DFT results

tetragonal Co2FeNi2Pt3 [P4mm, No. 99] / RPBE / heat of formation: -0.08 eV atom⁻¹
rhombohedral Al2BaO6Ti [R32, No. 155] / DFT-PBEsol / heat of formation: -2.78 eV atom⁻¹
tetragonal Ba2O6SnTi [P4/mmm, No. 123] / DFT-PBEsol / heat of formation: -2.80 eV atom⁻¹
Pt3NiAl4 [R3] / DFT-PBE (remark: doubtful: it includes the strain energy of another functional's geometry) / heat of formation: -0.91 eV atom⁻¹
cubic Fe2HfV [Fm-3m, No. 225] / DFT-PBEsol / heat of formation: -0.19 eV atom⁻¹
rhombohedral Al2As3Ga2P [R3m, No. 160] / DFT-PBE / heat of formation: -0.43 eV atom⁻¹
Zr2NbC3 [P-3m1] / MACE-MPA-0 (machine-learned potential) / heat of formation: -0.79 eV atom⁻¹
AlB2N3 [C2/m] / PET-OMAD-S (machine-learned potential) (remark: doubtful: it includes the strain energy of another functional's geometry) / heat of formation: -0.99 eV atom⁻¹